Simulation summary

the reaction Ti(CH3)2Cp2(g) + 3 [Al(CH3)2Cl]2(g) + 13/2 H2(g) → Al3Ti(s) + 3 Al(CH3)Cl2(g) + 2 CpH(g) + 11 CH4(g) was studied in r²SCAN+rVV10//rev-vdW-DF2 (remark: this method missed its lab check, putting depositions too far uphill), where its electronic reaction energy equals -2.66 eV, its reaction free energy with each gas at 1 bar (200 °C) equals -5.39 eV, its reaction free energy with each gas at 1 bar (300 °C) equals -6.11 eV and its reaction free energy with each gas at 1 bar (400 °C) equals -6.78 eV. An O atom (bonded to 4 In; 2.85 Å from the defect) at interstitial H (charge +1; as a hydroxyl; nearest metals In at 2.3 Å, Zn at 2.5 Å, In at 2.6 Å, In at 2.6 Å and In at 2.9 Å) in amorphous In-Zn oxide (In:Zn = 1:1) was studied in LAK on r²SCAN geometries (remark: such values missed their lab check; a learned potential made the glass), where its quadrupole coupling C_Q of ¹⁷O equals -1.55 MHz. the gas-phase ion-pair formation e⁻ + Si(OtBu)2 → Si(OtBu)⁺ + OtBu⁻ + e⁻ was studied in ωB97M-V//ωB97X-D3(BJ) (remark: not checked against measurements), where its thermochemical threshold energy at 0 K equals 8.76 eV. Interstitial Co in m-hafnium oxide (spin magnetic moments of 1 and 0 μB in charge states -2 and -3, respectively) was studied in DD-r²SCAN (remark: one charge is never the lowest (negative U); may be a broken-symmetry spin state; the host also self-traps holes; such values missed their lab check), where its emission width at 0 K (hole capture at charge -3) equals 0.45 eV. Within HSE06-D3(BJ)//r²SCAN+rVV10, the reaction [C5H7O2]* + Mo(C6H6)2 → [C5H7O2]Mo(C6H6)* + C6H6 at a full inhibitor layer of acetylacetone (enol) (bound by Hacac + OH* → C5H7O2* + H2O; 3.6 per nm²) on a-Al2O3 slab with 7.2 surface OH per nm² (surface cell area 1.11 nm²) (remark: not checked against measurements; a structure isn't fully relaxed; one patch of a glass that a learned potential made; the slab has a lower form) is found to have a reaction energy (from the separated reactants to the separated products) of 1.52 eV. gaseous [GaBr3]2 (name: gallium tribromide dimer) was studied in ωB97M-V//ωB97X-D3(BJ), where its Br 4p share of the orbital emptied by vertical ionization equals 99 % and its root-mean-square radius of the orbital emptied by vertical ionization equals 2.4 Å. An O atom (bonded to 2 In and 1 Zn; to 3 In and 1 Zn without the defect; 2.47 Å from the defect) at an O vacancy holding two H (charge +2; as one H on metal and a hydroxyl; the missing O was bonded to 2 In and 2 Zn; nearest metals In at 2.0 Å, In at 2.2 Å, Zn at 2.2 Å, Zn at 2.3 Å and Ga at 3.4 Å) in reduced-density amorphous InGaZnO4 (ρ = 5.24 g cm⁻³) was studied in r2SCAN meta-GGA (remark: not checked against measurements; a learned potential made the glass; without the cell's charged background, about 0.2 eV higher per unit of positive charge; with the core hole its sign may differ), where its initial-state O 1s binding-energy shift (relative to its element's mean in the defect-free film) equals 0.30 eV and its initial-state O 1s binding-energy shift (relative to the same atom without the defect) equals 0.46 eV. Within LDA + Landauer transport, the B20 CoSi(001) / 4 atomic planes of rock-salt TiN(001) / B20 CoSi(001) junction (stack listed bottom to top, 1:2:1 surface unit cells, maximum strain 2.4%, twist between close-packed rows of successive crystals 23° then 23°) (remark: the same calculation in r2SCAN missed its lab check on sharp joins of pure metals; an idealized interface; sensitive to the cell, as the crystal has few channels; its magnetic state is unsure) is found to have a specific resistance of one spin channel alone (spin up) of 456 fΩ m² and a specific resistance of one spin channel alone (spin down) of 454 fΩ m². atomic Cl adsorbed on a free monolayer of MoS2, with one top S in 16 missing (surface concentration 0.72E14 cm-2) was studied in r²SCAN+rVV10, where its shortest bond from adsorbate Cl to surface Mo equals 2.49 Å. Within DFT (PBEsol), molybdenum cluster (n = 5) on a bare TiN(111) substrate with an titanium-terminated surface (lowest in energy among the flat-lying isomers) (remark: includes a change of the slab's own moment; the slab's magnetism may be an artefact) is found to have a shortest Mo-Mo distance within the cluster of 2.24 Å, a shortest distance to a surface Ti atom of 2.48 Å, a net Bader charge on the cluster of -2.48 e, a net Hirshfeld spin moment on the cluster of 0.0 μB and an adhesion energy against the free cluster frozen in this shape (positive if bound) of 16.90 eV. Within scalar-relativistic LDA, an isolated neutral I–Xe atom pair (ΔE = E_pair − ΣE_atom, lowest electronic state identified) (remark: not checked against measurements) is found to have an interaction energy (0.35 Å apart) of 10176.7 eV, an interaction energy (0.4 Å apart) of 7120.0 eV, an interaction energy (0.45 Å apart) of 5107.3 eV, an interaction energy (0.5 Å apart) of 3763.1 eV, an interaction energy (0.6 Å apart) of 2088.5 eV and an interaction energy (0.7 Å apart) of 1255.8 eV. CCHCHC adsorbed on Rh(111) was studied in RPBE//rev-vdW-DF2 (remark: the same calculation in rev-vdW-DF2 missed its lab check), where its formation energy (against CH4(g) and H2(g)) equals 5.41 eV.